Simulation summary

Crystal & Symmetry & Method & Remark & Result \\
\hline
RbCs2As & Fm-3m & vdW-DF3-opt1 & - & elastic stiffness c44 13.64 GPa; Hill-averaged Poisson ratio 0.357 \\
KS$_2$Sb & No. 164 & PET-OMAD-S+D3(BJ) (machine-learned potential) & - & elastic stiffness c44 28.56 GPa; Hill-averaged Poisson ratio 0.278; v$_L$ (polycrystal) 4.473 km s⁻¹; S-wave velocity of the polycrystalline material 2.479 km s⁻¹; Debye temperature from elastic constants 283.2 K \\
AgPdY$_2$ & No. 123 & MACE-MPA-0 (machine-learned potential) & - & elastic stiffness c44 29.85 GPa; Hill-averaged Poisson ratio 0.315; v$_L$ (polycrystal) 3.962 km s⁻¹; S-wave velocity of the polycrystalline material 2.059 km s⁻¹; Debye temperature from elastic constants 240.8 K \\
In3Ga2P2As3 & R3m & MACE-MPA-0 (machine-learned potential) & - & elastic stiffness c44 22.50 GPa; Hill-averaged Poisson ratio 0.310; estimated Vickers hardness (empirical correlation) 3.865 GPa; v$_L$ (polycrystal) 4.363 km s⁻¹; S-wave velocity of the polycrystalline material 2.288 km s⁻¹; Debye temperature from elastic constants 256.6 K \\
Cd$_3$HgMn$_2$Te$_6$ & No. 156 & SevenNet-0+D3(BJ) (machine-learned potential) & not the ground state & elastic stiffness c44 6.64 GPa; Hill-averaged Poisson ratio 0.423; v$_L$ (polycrystal) 2.817 km s⁻¹; S-wave velocity of the polycrystalline material 1.032 km s⁻¹; Debye temperature from elastic constants 108.4 K \\
HfPt$_2$Se$_4$Te$_2$ & No. 164 & rVV10 & - & elastic stiffness c44 16.60 GPa; Hill-averaged Poisson ratio 0.264 \\
Cl$_2$ORb$_4$ & No. 139 & SevenNet-l3i5 (machine-learned potential) & - & elastic stiffness c44 5.16 GPa; Hill-averaged Poisson ratio 0.304; v$_L$ (polycrystal) 2.964 km s⁻¹; S-wave velocity of the polycrystalline material 1.573 km s⁻¹; Debye temperature from elastic constants 159.0 K \\
Ag$_2$NiO$_2$Se$_2$Sr$_2$ & No. 139 & PET-OMat-S (machine-learned potential) & - & elastic stiffness c44 31.99 GPa; Hill-averaged Poisson ratio 0.283; v$_L$ (polycrystal) 4.205 km s⁻¹; S-wave velocity of the polycrystalline material 2.312 km s⁻¹; Debye temperature from elastic constants 289.6 K \\
YAu2Tl & Fm-3m & GGA-PBEsol & - & elastic stiffness c44 36.56 GPa; Hill-averaged Poisson ratio 0.403 \\
Si$_3$Ti$_2$ & No. 194 & PET-OMat-S (machine-learned potential) & - & elastic stiffness c44 117.2 GPa; Hill-averaged Poisson ratio 0.279; v$_L$ (polycrystal) 7.147 km s⁻¹; S-wave velocity of the polycrystalline material 3.958 km s⁻¹; Debye temperature from elastic constants 515.6 K \\
AgCuTl$_{2}$Te$_{4}$ & I$\bar{4}$, tetragonal & GGA-PBEsol & - & elastic stiffness c44 19.81 GPa; Hill-averaged Poisson ratio 0.351; v$_L$ (polycrystal) 2.977 km s⁻¹; S-wave velocity of the polycrystalline material 1.426 km s⁻¹; Debye temperature from elastic constants 149.8 K \\
CaO$_2$Sr & No. 141 & rigid-ion Morse (force field) & - & elastic stiffness c44 36.25 GPa; Hill-averaged Poisson ratio 0.268; v$_L$ (polycrystal) 6.099 km s⁻¹; S-wave velocity of the polycrystalline material 3.433 km s⁻¹; Debye temperature from elastic constants 458.1 K \\